At the r2SCAN level, Co₂ZrP₂ (112̄0) in P3̄m1 (5.4 Å slab) shows a D(E) averaged from about 0.2 eV below to about 0.2 eV above E_F of 0.852 states/eV per atom.